DFT results

Li3O4Ru [P2/c, no. 13] was studied in a test of r2SCAN's magnetic order (no splitting calculated), where its average altermagnetic spin splitting (HSE06) equals 0.000 eV.
Within a test of r2SCAN's magnetic order (no splitting calculated), double perovskite IrLa2LiO6 is found to have an average altermagnetic spin splitting (HSE06) of 0.000 eV.
Nb2S4V [Pc, no. 7] was studied in a study of an altermagnet's splitting in HSE06 (with r2SCAN+rVV10's k-mesh correction), where its average altermagnetic spin splitting (HSE06) equals 0.029 eV.
Within a test of r2SCAN+U's magnetic order (no splitting calculated), Mg4Co2GeO8 [P4/nmm] is found to have an average altermagnetic spin splitting (HSE06) of 0.000 eV.
CoF6Mn [P2/c, no. 13] was studied in a test of r2SCAN+U's magnetic order (no splitting calculated), where its average altermagnetic spin splitting (HSE06) equals 0.000 eV.
VO2 [Pna21] was studied in a test of r2SCAN+U's magnetic order (no splitting calculated), where its average altermagnetic spin splitting (HSE06) equals 0.000 eV.
Within a study of an altermagnet's splitting in HSE06 (with r2SCAN's k-mesh correction), FFeH2O2 [Cc, no. 9] is found to have an average altermagnetic spin splitting (HSE06) of 0.055 eV.
Within a study of an altermagnet's splitting in HSE06 (with r2SCAN+U's k-mesh correction), Br5I2RbW2 [Fdd2, no. 43] (remark: from a coarse k-mesh) is found to have an average altermagnetic spin splitting (HSE06) of 0.040 eV.